DFT results

r2SCAN predicts that Ca₃Au₂Al₉ (No. 71) has a calculated band-gap energy of 0.00 eV.
HSE06 gives Ho₂Ru₂O₇ pyrochlore (remark: 4f levels left out) a calculated band-gap energy of 1.57 eV.
r²SCAN+rVV10 predicts that KGeVSe₃ (No. 11) has a calculated band-gap energy of 0.15 eV.
HSE06 gives KMgCl₃·6H₂O (No. 15) a calculated band-gap energy of 6.76 eV.
r2SCAN gives Sc₄Pt₂Cu (No. 166) a calculated band-gap energy of 0.00 eV.
r2SCAN predicts that LaSc₄Si₄ (No. 19) has a calculated band-gap energy of 0.00 eV.
HSE06 predicts that C₁₀H₆Br₆HgN₂ (No. 12) has a calculated band-gap energy of 3.57 eV.
HSE06 predicts that AgGeF5 (C2/c) has a calculated band-gap energy of 4.12 eV.
HSE06 gives NbP₃O₉ (No. 9) a calculated band-gap energy of 2.05 eV.
r²SCAN+rVV10 predicts that Ba₂Zn₂I (No. 166) has a calculated band-gap energy of 0.00 eV.
HSE06 gives Sc₃SbTe₂ (No. 71) a calculated band-gap energy of 0.00 eV.
r2SCAN predicts that Cs₄RbNp₃O₁₂ (No. 71) has a calculated band-gap energy of 0.35 eV.
r²SCAN+rVV10 predicts that C₁₉H₁₇NS (No. 2) has a calculated band-gap energy of 3.50 eV.
r²SCAN+rVV10 predicts that KPmSe₂ (No. 166) (remark: 4f levels left out) has a calculated band-gap energy of 2.16 eV.
HSE06 gives BaCu₂GeSeS₃ (No. 1) a calculated band-gap energy of 1.60 eV.
HSE06 predicts that CrSAt (No. 59) has a calculated band-gap energy of 0.97 eV.
r2SCAN predicts that KCuScF₆ (No. 5) has a calculated band-gap energy of 1.51 eV.
HSE06 predicts that CsNaPbCl6 (P312) has a calculated band-gap energy of 3.09 eV.
r²SCAN+U predicts that AcMn₃Ga₄O₁₂ (No. 204) has a calculated band-gap energy of 2.91 eV.
r²SCAN+rVV10 gives CeTeCl (No. 62) a calculated band-gap energy of 0.92 eV.
HSE06 gives CaCu₂P₄ (No. 70) a calculated band-gap energy of 0.00 eV.
GW (G0W0@r²SCAN) gives TeF₄ (No. 19) a calculated band-gap energy of 7.64 eV.
r2SCAN gives Ba₄MnPu₃O₁₂ (No. 42) a calculated band-gap energy of 0.70 eV.
HSE06 predicts that Mn(BH₄)₂ (No. 118) has a calculated band-gap energy of 5.33 eV.
r2SCAN gives Ho2InGe2 (P4/mbm) (remark: 4f levels left out) a calculated band-gap energy of 0.00 eV.
r²SCAN+rVV10 predicts that Li₃ScI₆ (No. 5) has a calculated band-gap energy of 2.58 eV.
HSE06 gives Ag₂WO₂F₄ (No. 60) a calculated band-gap energy of 4.27 eV.
r²SCAN+rVV10 gives K₈BeZr₆Cl₂₀ (No. 225) a calculated band-gap energy of 1.13 eV.
HSE06 predicts that CsSr(CO3)2 (C2/c) has a calculated band-gap energy of 0.00 eV.
HSE06 gives CaBrCl (No. 156) a calculated band-gap energy of 6.22 eV.
HSE06 predicts that Na3YSc2S6 (C2/m) has a calculated band-gap energy of 2.90 eV.
r2SCAN gives La₇Ir₂Sn₂ (No. 44) a calculated band-gap energy of 0.00 eV.